| formula | system | theory | remark | Zr 3d core-electron binding energy shift (ΔCEBE) relative to the pristine lattice [eV] |
|---|---|---|---|---|
| baddeleyite (zirconium dioxide) | Li_Zr defect, charge -3, atom: Zr with 7 O at 1.95 to 2.34 Å, 3.7 Å from the defect | HSE06 ΔSCF on r2SCAN geometries | such values missed their lab check, which had only other elements | -0.77 |